dissociation of gaseous Ni(OH)$_2$ into Ni(OH) and OH by PBE0-D3(BJ)//ωB97X-D3(BJ) (remark: not checked against measurements) -> energy required to break the bond at T = 0 K 4.03 eV
wurtzite GaN (P63mc), Se on N's site by r²SCAN with HSE06 band edges + a hydrogenic model with r²SCAN's band mass (remark: the host's gap may be too narrow; this method missed its lab check) -> (+1/0) donor level above the valence band 3.19 eV, (+1/0) donor level below the conduction band 0.03 eV
gaseous Mo(NtBu)2F2⁺, doublet, cation of: bis(tert-butylimido)difluoromolybdenum by ωB97X-D3(BJ) -> distance from the molybdenum centre to a ligand nitrogen atom 1.727 angstrom, distance from the molybdenum centre to a ligand fluorine atom 1.836 angstrom, bond angle ∠(F–Mo–F) 118 degrees, F-Mo-N bond angle 110 degrees, bond angle ∠(N–Mo–N) 98 degrees
electron-impact cracking of CoH(CO)$_4$ gas to CoH(CO)$_3$⁺ + CO + 2e⁻ by r²SCAN-D4//ωB97X-D3(BJ) (remark: not checked against measurements; the double hybrid and the other functionals disagree) -> thermochemical threshold at 0 K 9.83 eV
monoclinic hafnium oxide (No. 14), H–N defect pair (H$_{i}$–N$_{i}$), μ$_{tot}$(q = +2) = 0 μB, μ$_{tot}$(q = +1) = 1 μB, q = +2 in a metastable atomic configuration by HSE06 (remark: one charge is never the lowest (negative U); one vibration describes it poorly; the host also self-traps holes; such barriers missed their lab check, and real ones can be far lower) -> classical activation energy for hole capture at charge +1, from the CC diagram 0.03 eV
reduced-density amorphous InGaZnO$_4$ (ρ = 5.53 g cm⁻³), O atom (bonded to 1 Ga and 2 Zn; 3.91 Å from the defect) at interstitial H (charge +1; as a hydroxyl; nearest metals Zn at 2.4 Å, Zn at 2.4 Å, Zn at 2.4 Å, Ga at 2.4 Å and In at 2.7 Å) by HSE06 on r²SCAN geometries (remark: such values missed their lab check; a learned potential made the glass) -> ¹⁷O NMR quadrupolar coupling parameter C_Q 5.56 MHz
(2×1) Si(001) with H termination everywhere else, band of the wag of BH2 bonded to Ge and Si (mixed with the bend of SiH bonded to B and two Si; the higher in wavenumber of 2 such; one mode per cell) at the reacting site after the step BH3(g) → BH2* + H* (at the two atoms of one dimer (bare Si and bare Ge)), 2.4 nm² surface cell by r²SCAN+rVV10 (remark: the product may have lower forms) -> harmonic vibrational wavenumber ν̃ 764 cm^-1, ω$_{harm}$ (D in place of H) 636 cm^-1
the first transition state in the aqueous cleavage of the Si-O bond of SiF3-OSiH3 (a cluster model of SiO2) by acid hydrolysis with H3O⁺, 3 further explicit waters, etchant at 1 mol/L, associative path; at this point: Si-O forms and H transfer by ωB97M-V/SMD//B3LYP-D4 -> WBI of the Si–O bond to the leaving group 0.75, IAO charge on the central Si atom 2.07 e, IAO atomic charge on the departing O atom -1.02 e, Si-O Wiberg bond order (forming bond) 0.25